Crystal & Symmetry & Functional & Result & observed \\
\hline
YSbO4 & P-1 & r2SCAN meta-GGA & Sb–O nearest-neighbor distance 1.93 Å; Y–O nearest-neighbor distance 2.19 Å & - \\
disodium diselenide (Na₂Se₂) & P6₃/mmc, #194 & r2SCAN+rVV10 & C11 48.1 GPa; C12 24.6 GPa; C13 10.6 GPa; C33 52.0 GPa; C44 13.3 GPa & - \\
CaW2O(PO4)2 & Pnma & r2SCAN+U & ΔE_hull 60 meV/atom; ρ_calc 5.70 g/cm³ & - \\
LaVO₂(IO₃)₄·H₂O & P2₁, #4 & r2SCAN meta-GGA & abs(C_Q) for V 8.44 MHz; maximum vanadium nuclear quadrupole resonance (NQR) frequency 1.72 MHz & - \\
PbO-type iron monoselenide & - & r2SCAN+rVV10 & modulus of elasticity in shear 19.1 GPa; elastic modulus 46.9 GPa; Poisson's ratio 0.23; ρ_calc 5.33 g/cm³; K 24.9 GPa; universal anisotropy index (5G_V/G_R + K_V/K_R − 6) 1.7 & density 6.78 g/cm³, bulk modulus 31 GPa (high-resolution neutron powder diffraction) \\
Sr₂AmSbO₆ & P2₁/c, #14 & HSE06 hybrid DFT & theoretical energy gap 3.00 eV & - \\
Rb3K2TlCl6 & C2/m & r2SCAN+rVV10 shifted to the HSE06 gap & refractive index n (λ → ∞) 1.64; high-frequency relative permittivity 2.68; 589 nm refractive index 1.66; Δn (long-wavelength limit) 0.004; birefringence (λ = 589 nm) 0.004; V-number 35 & - \\
Pd₉AuSb₂ & P4/mmm, #123 & r2SCAN meta-GGA & lightness (L*) 84; a* (CIELAB colour) -1; b* 2; C* (CIELAB color) 3 & - \\